DFT results

With harmonic transition-state theory on RPBE//rev-vdW-DF2, we obtain for MoOF4* → MoOF3* + F* on Mo(110) precovered with 10.7 O/nm² (1.12 nm² cell) (remark: the layer has a lower arrangement that the search missed; the layer rearranges into a higher form than its reference, and a lower one may exist) a base-10 logarithm of the reaction probability per incident gas molecule at 300 °C, if not blocked by the layer of -6.9.

With harmonic transition-state theory on optB88-vdW//rev-vdW-DF2, we obtain for the reaction CH3CH2OH* → CH3CHOH* + H* on Ru(0001) precovered with 1.3 cod per nm² (1.59 nm² cell, cod: 1,5-cyclooctadiene) (remark: the same calculation in rev-vdW-DF2 missed its lab check on clean surfaces' barriers; any barrier to entering the layer is left out) a base-10 logarithm of the reaction probability per incident gas molecule at 300 °C, if not blocked by the layer of -5.0.

With harmonic transition-state theory on rev-vdW-DF2, we obtain for MoF6* → MoF5* + F* on Si-terminated tetragonal MoSi2(112) with 7.3 F/nm² preadsorbed (1.24 nm² cell) (remark: this method missed its lab check on clean surfaces' barriers; the surface itself rearranges; the layer rearranges into a higher form than its reference, and a lower one may exist; may include a further rebuilding of the surface; any barrier to entering the layer is left out; the saddle is mainly another motion than the bond's breaking; may be too fast, as any rise to the separated fragments isn't counted) a base-10 logarithm of the reaction probability per incident gas molecule at 300 °C, if not blocked by the layer of 0.0.

Calculations on the dissociation of adsorbed CH3OH into adsorbed CH3O and H on PF3-precovered Ir(111) (2.9 PF3 per nm²) (1.03 nm² cell) with harmonic transition-state theory on optB88-vdW//rev-vdW-DF2 (remark: the same calculation in rev-vdW-DF2 missed its lab check on clean surfaces' barriers; any barrier to entering the layer is left out) yield a base-10 logarithm of the reaction probability per incident gas molecule at 300 °C, if not blocked by the layer of -3.4.